## Al2GaMn2Pb in #99, on the lattice of Mn2GaAl2Ge
LDA results
density of states within about 0.2 eV of the Fermi energy: 0.350 states/eV per atom
spin polarization near the Fermi level: -11.28 %
maximum spin magnetic moment on a single atom: 1.869 μB

## AlAsB3N3 in #156
PBE+D3(BJ) results
density of states within about 0.2 eV of the Fermi energy: 0.195 states/eV per atom

## AgTe3 in #229, +1.5% uniaxial strain along [111]
r²SCAN results
remark: doubtful
density of states within about 0.2 eV of the Fermi energy: 0.392 states/eV per atom
mean Fermi velocity ⟨vF⟩: 8.476 10⁵ m/s

## ordered Si0.5Ge0.25Sn0.25 in #160, -1.5% uniaxial strain along [11-20]
r²SCAN results
density of states within about 0.2 eV of the Fermi energy: 0.032 states/eV per atom
strain-induced change in total energy: 2.123 meV per atom
longitudinal stress in uniaxial tension (+) or compression (−): -1.849 GPa

## As2ScY in #123
PW91 results
density of states within about 0.2 eV of the Fermi energy: 0.115 states/eV per atom

## beta-brass (CuZn)
WC results
density of states within about 0.2 eV of the Fermi energy: 0.246 states/eV per atom
mean Fermi velocity ⟨vF⟩: 12.89 10⁵ m/s

## Al4CoIr2Pt in #65
r²SCAN results
density of states within about 0.2 eV of the Fermi energy: 0.211 states/eV per atom
spin polarization near the Fermi level: 41.61 %
maximum spin magnetic moment on a single atom: 1.242 μB

## N2RuW in #123
WC results
density of states within about 0.2 eV of the Fermi energy: 0.772 states/eV per atom
mean Fermi velocity ⟨vF⟩: 3.814 10⁵ m/s

## GaSbSrZr in #38, +2% uniaxial strain along [100], other dimensions held
GGA-PBE results
density of states within about 0.2 eV of the Fermi energy: 0.667 states/eV per atom
mean Fermi velocity ⟨vF⟩: 3.351 10⁵ m/s
longitudinal stress in uniaxial tension (+) or compression (−): 1.658 GPa

## Sr2TiRuO6 in I4/m
GGA-PBE results
density of states within about 0.2 eV of the Fermi energy: 0.559 states/eV per atom

## Al2NiRh in #123, +1.2% uniaxial strain along [001]
WC results
density of states within about 0.2 eV of the Fermi energy: 0.428 states/eV per atom
mean Fermi velocity ⟨vF⟩: 4.635 10⁵ m/s

## FeMn2Ni3 in #99
vdW-DF results
density of states within about 0.2 eV of the Fermi energy: 1.349 states/eV per atom
spin polarization near the Fermi level: 23.22 %
maximum spin magnetic moment on a single atom: 2.120 μB

## Ba2LiSbO4 in P4/mmm
PBEsol+D3 results
density of states within about 0.2 eV of the Fermi energy: 0.432 states/eV per atom

## Ge2LaMg2 in #164, on the lattice of LaAl2Ge2
LAK results
density of states within about 0.2 eV of the Fermi energy: 0.483 states/eV per atom

## body-centered cubic Ti
AM05 results
density of states within about 0.2 eV of the Fermi energy: 2.197 states/eV per atom
mean Fermi velocity ⟨vF⟩: 3.100 10⁵ m/s

## GeAs2S2Te2 in I-4m2
optB86b-vdW results
density of states within about 0.2 eV of the Fermi energy: 0.363 states/eV per atom